RPBE ΔSCF on r2SCAN+rVV10 geometries gives a surface Mo atom (bonded to 10 Mo, and to C and Al of the adsorbate; 0.1 Å above the adsorbate-free surface's top heavy atom; one of 3 alike) beside intact adsorbed AlMe3 on bare Mo(110) surface (at a coverage of 0.89/nm²) (remark: its lab check passed, but had no case like this; at best metastable, as a reacted form is lower) a Mo 3d5/2 core-level binding energy relative to E_F (calibrated against one experimental peak) of 227.74 eV and a Mo 3d5/2 chemical shift referenced to the substrate's own Mo 3d5/2 line of -0.16 eV.